First-principles data

formula & symmetry & case & functional & result & lab value \\
\hline
Sc2SbSe & #59 & - & the Boltzmann equation for a metal (on r2SCAN's electron-phonon coupling, with PBEsol's spin-orbit correction) & electron MFP at 300 K (r²SCAN, incl. SOC correction if any) 8.9 nm; phonon contribution to the electrical resistivity at 300 K at the r2SCAN level, with any spin-orbit coupling (SOC) correction included 25.00 μΩ-cm; r2SCAN resistivity of a square wire of width 8 nm at 300 K, including any spin-orbit correction 31.7 μΩ-cm; Drude relaxation time at 300 K 18.1 fs; resistivity along the most resistive direction divided by that along the least resistive (r²SCAN, any spin-orbit correction included) 1.94; lowest principal value of ρ_e-ph at 300 K from r2SCAN with any correction for spin-orbit interaction 17.76 μΩ-cm & - \\
chalcopyrite ZnGeP2 & I-42d & - & DFT-HSE06 & κ_L along the highest-κ_L direction (BTE, HSE06, 300 K) 42.09 W m⁻¹ K⁻¹ & - \\
Pd5SnTe2 & #55 & - & DFT-r2SCAN & B_0 101 GPa & - \\
Ca6ZrO8 & #225 & - & Boltzmann equation in the hybrid HSE06 & proportion of lattice thermal conductivity due to interband phonon tunnelling at 300 K (Boltzmann transport, HSE06) 6.45 %; ratio of κ_L along the most conductive direction to that along the least conductive at 300 K (Boltzmann transport, HSE06) 1.00; lattice thermal conductivity along the least conductive direction at 300 K (BTE, HSE06) 6.93 W m⁻¹ K⁻¹; average phonon broadening relative to mode frequency at 300 K from the BTE with the HSE06 hybrid functional 2.03 %; average lattice thermal conductivity at 300 K (HSE06) 6.93 W m⁻¹ K⁻¹ & - \\
Sc2GeI2 & #166 & - & r2SCAN+D4 & formation enthalpy -1.3 eV atom⁻¹ & - \\
NaAlF4 & Cmcm & - & DFT-HSE06 & computed E_g^dir 9.19 eV & - \\
AgGaSeS & Cc & (221) surface & r2SCAN+rVV10 & γ_surf 0.6 J/m2 & - \\
Ba3Sr4O7 & #71 & - & Slack's formula on r2SCAN's elastic constants & Slack-model lattice thermal conductivity κ_L at 300 K 5.73 W m⁻¹ K⁻¹ & - \\
ordered Hg0.5Zn0.5Se & #122 & - & r2SCAN+rVV10 & density 6.92 g/cc; E_hull (compound itself excluded from the hull) 17 meV atom⁻¹; cohesive energy 2.48 eV atom⁻¹ & - \\
Mg5CdS6 & #12 & temperature: 300, mass of: Cd, mass: 24.3 & Boltzmann equation in r2SCAN, with Cd's mass set to 24.3 & four-phonon contribution to the total scattering rate of heat-carrying phonons at 300 K with one element's mass modified (BTE, r2SCAN) 15.2 %; phonon mean free path at 50% cumulative lattice thermal conductivity at 300 K (BTE, r2SCAN, one element's mass changed) 20.0 nm; κ_L along a at 300 K (BTE, r2SCAN, one element's mass modified) 8.57 W m⁻¹ K⁻¹; b-direction κ_ph at 300 K from the Peierls–Boltzmann equation at the r²SCAN level, with one element assigned a different atomic mass 8.17 W m⁻¹ K⁻¹; κ_ph ∥ c (300 K, phonon BTE, DFT-r2SCAN, modified mass for one element) 8.77 W m⁻¹ K⁻¹ & - \\
Sr2Sc2Sn2O & I4/mmm & - & r2SCAN+rVV10 & B_0 58 GPa & - \\
Mg2SnSiAs4 & #82 & temperature: 300 & Boltzmann equation in PET-MAD, on a structure that the potential relaxed and DFT didn't & coherence fraction κ_C/κ_L at 300 K (MLIP, BTE) 0.32 %; MLIP-BTE ratio of four-phonon to total scattering for heat-conducting modes at T = 300 K 9.4 %; κ-weighted median phonon MFP (MLIP, BTE, 300 K) 225.4 nm; lattice thermal conductivity along the a axis at 300 K from the Boltzmann transport equation with a machine learning interatomic potential 15.38 W m⁻¹ K⁻¹; lattice thermal conductivity along the b axis at 300 K from the Boltzmann transport equation with a machine-learning potential 15.38 W m⁻¹ K⁻¹; κ_L along c at 300 K (MLIP-BTE) 15.72 W m⁻¹ K⁻¹ & - \\
AcMgPb & I4/mmm & - & Meep, on r2SCAN & wire-grid extinction ratio (ER) at λ = 365 nm 32.6 dB; TM transmittance of the wire-grid polarizer at 365 nm 67 % & - \\
Be2SnGeP4 & #82 & - & Boltzmann equation in the hybrid HSE06 & proportion of lattice thermal conductivity due to interband phonon tunnelling at 300 K (Boltzmann transport, HSE06) 0.00 %; ratio of κ_L along the most conductive direction to that along the least conductive at 300 K (Boltzmann transport, HSE06) 1.16; lattice thermal conductivity along the least conductive direction at 300 K (BTE, HSE06) 37.72 W m⁻¹ K⁻¹; average phonon broadening relative to mode frequency at 300 K from the BTE with the HSE06 hybrid functional 0.20 %; average lattice thermal conductivity at 300 K (HSE06) 41.9 W m⁻¹ K⁻¹ & - \\
Ag2ZnSiO4 & #7 & - & an optimally tuned hybrid (PBE-based, with a spin-orbit correction) & computed lowest direct band gap minus fundamental band gap from the optimally tuned hybrid 0.08 eV & - \\
La3Zn4Ge4 & #71 & - & DFT-r2SCAN & B_0 80 GPa & - \\
Na2Y2O(BO3)2 & P21/c & - & DFT-r2SCAN & phonon mean-free-path at a normalised accumulated thermal conductivity of 0.5 at 300 K (Peierls–Boltzmann equation, r²SCAN) 9.5 nm; lattice contribution to the thermal conductivity at 300 K (directional average, single isotope per element, r2SCAN + BTE) 1.41 W m⁻¹ K⁻¹; 4ph scattering rate Γ_4ph normalised by the total rate for heat-carrying modes at 300 K (BTE with r2SCAN force constants) 21.0 % & - \\
trigonal BiPO4 & - & - & DFT-HSE06 & computed E_g^dir 5.89 eV; computed band gap including spin-orbit coupling 4.92 eV & BiPO4 (phase not stated): optical gap 4.2 eV (Tauc-type extrapolation, hydrothermal powder, UV-Vis diffuse reflectance) \\
YHf2N2 & Immm & (001) surface & DFT-r2SCAN & γ_surf 1.9 J/m2 & - \\
BaLa3Te4 & #166 & - & r2SCAN+rVV10 & density 6.20 g/cc; E_hull (compound itself excluded from the hull) 13 meV atom⁻¹; cohesive energy 5.01 eV atom⁻¹; density of states at the Fermi level 0.58 per eV per atom & - \\
NaCl-type GaTe & - & - & the Boltzmann equation for a metal (r2SCAN, scaled by Ziman's formula, with PBEsol's spin-orbit correction) & phonon-limited resistivity at 77 K from the Ziman formula (r2SCAN, including any spin-orbit correction) 3.74 μΩ-cm & - \\
CuMg2GaSe4 & #121 & - & DFT-r2SCAN & largest principal value of the r2SCAN BTE lattice thermal conductivity tensor at 300 K 5.91 W m⁻¹ K⁻¹ & - \\
LiNbF6 & #148 & - & DFT-r2SCAN & B_0 12 GPa & - \\
AgMgInSe3 & #8 & - & r2SCAN+rVV10 with independent particles and HSE06's gap, at long wavelengths & long-wavelength birefringence in the independent-particle approximation 0.035; long-wavelength refractive index (IPA) 2.47 & - \\